Computed values

Mg3ZnO4 [P4/nmm] (-1.5% biaxial strain in the (001) plane) was studied in DFT (PBEsol), where its cell volume per atom equals 9 Å^3/atom.
Pt5SSc [P4/mmm] was studied in vdW-DF3-opt2, where its average DOS within approximately ±0.2 eV of the Fermi level equals 0.442 states/eV per atom.